First-principles data

TiCu3 (space group P63/mmc), Li substituting for Cu, 1 in 18 by HSE (remark: doubtful: this method may have relaxed the cell to another structure than the given one) -> substitution energy E_sub 0.0 eV